Calculated properties

MS2 run on Nb6AlP (Pm-3) (remark: doubtful: it includes the strain energy of another functional's geometry) finished: energy of formation = -0.3 eV per atom
LDA run on Zn6S5Se (P3m1) finished: energy of formation = -0.9 eV per atom
revPBE+D3(BJ) run on AgF2H (R-3m) finished: energy of formation = -1.2 eV per atom
RPBE run on Mg2Cd2Zn3O7 (R3m) finished: energy of formation = -1.7 eV per atom
MS2 run on ordered Zr0.5Ti0.5N (P-3m1) (remark: doubtful: it includes the strain energy of another functional's geometry) finished: energy of formation = -1.5 eV per atom
PBE+U run on Ba2FeAl6O12 (R-3) finished: energy of formation = -2.9 eV per atom
MACE-MPA-0 (machine-learned potential) run on Cu2CoSe3 (P-6m2) finished: energy of formation = -0.1 eV per atom
PBE+U run on GdAuCu4Zn (Pnma) finished: energy of formation = -0.3 eV per atom
PBE+D3(BJ) run on Ta3MoS7Se (P3m1) finished: energy of formation = -1.1 eV per atom
GGA-PBE run on ordered Sn0.0625Ge0.0625Si0.875 (P-42m) finished: energy of formation = 0.0 eV per atom
MACE-MPA-0+D3(BJ) (machine-learned potential) run on GaAlO3 (R-3) finished: energy of formation = -2.7 eV per atom
r²SCAN run on AgCu6In5 (P3m1) finished: energy of formation = 0.2 eV per atom
r²SCAN run on InGa2Al3As6 (P31m) finished: energy of formation = -0.5 eV per atom
LDA run on TiRuCoNi (F-43m) (remark: doubtful: it includes the strain energy of another functional's geometry) finished: energy of formation = -0.2 eV per atom
rev-vdW-DF2 run on NbSbI (P-6m2) finished: energy of formation = -0.2 eV per atom
GGA-PBEsol run on Mg2Cd4S5Se (P3m1) (remark: doubtful: it includes the strain energy of another functional's geometry) finished: energy of formation = -0.9 eV per atom